Simulation summary

Formula & Symmetry & Theory & Result \\
\hline
VW2Mo2 & C2/m & DFT-r2SCAN & field gradient Vzz (Mo) 0.65 ×10²¹ V/m²; field gradient's asymmetry (Mo) 0.43; quadrupole coupling size (Mo) 0.343 MHz; highest NQR line (Mo) 0.100 MHz \\
Ba6AgAu2P & R3 & DFT-r2SCAN & field gradient Vzz (Ag) 0.03 ×10²¹ V/m²; field gradient Vzz (P) -0.43 ×10²¹ V/m²; field gradient's asymmetry (P) 0.00 \\
Cr5CoRh6 & Immm & DFT-r2SCAN & field gradient Vzz (Co) 0.43 ×10²¹ V/m²; field gradient's asymmetry (Co) 0.99; quadrupole coupling size (Co) 4.42 MHz; highest NQR line (Co) 0.847 MHz \\
CuSn & Cmcm & DFT-r2SCAN & field gradient Vzz (Cu) 2.07 ×10²¹ V/m²; field gradient's asymmetry (Cu) 0.90; quadrupole coupling size (Cu) 11.0 MHz; highest NQR line (Cu) 6.20 MHz; field gradient Vzz (Sn) 4.58 ×10²¹ V/m²; field gradient's asymmetry (Sn) 0.79 \\
RaMn(CO3)F2 & P63/m & r²SCAN+U & field gradient Vzz (Ra) 6.72 ×10²¹ V/m²; field gradient's asymmetry (Ra) 0.00; field gradient Vzz (Mn) -4.16 ×10²¹ V/m²; field gradient's asymmetry (Mn) 0.00; quadrupole coupling size (Mn) 33.2 MHz; highest NQR line (Mn) 9.97 MHz \\
Ga3ZrCl7 & Cm & r²SCAN+rVV10 & field gradient Vzz (Zr) -0.75 ×10²¹ V/m²; field gradient's asymmetry (Zr) 0.78; quadrupole coupling size (Zr) 3.19 MHz; highest NQR line (Zr) 0.874 MHz \\
bütschliite K2Ca(CO3)2 & - & DFT-r2SCAN & field gradient Vzz (K) 2.26 ×10²¹ V/m²; field gradient's asymmetry (K) 0.00; quadrupole coupling size (K) 3.30 MHz; highest NQR line (K) 1.65 MHz; field gradient Vzz (Ca) 0.00 ×10²¹ V/m²; field gradient Vzz (C) 3.12 ×10²¹ V/m² \\
CaMg11Rh & C2/m & DFT-r2SCAN & field gradient Vzz (Ca) -0.48 ×10²¹ V/m²; field gradient's asymmetry (Ca) 0.31; quadrupole coupling size (Ca) 0.475 MHz; highest NQR line (Ca) 0.101 MHz; field gradient Vzz (Rh) -0.66 ×10²¹ V/m²; field gradient's asymmetry (Rh) 0.13 \\